diamond cubic Si (space group Fd-3m), Pt on Si's site next to S on Si's site, charge -1, spin 1/2, about Cs symmetry; r2SCAN on HSE06 geometries (remark: this charge is never the stable one); summed spin population Σρ(Pt): 0.22 electrons; summed spin population Σρ(S): 0.02 electrons; summed spin population Σρ(Si): 0.77 electrons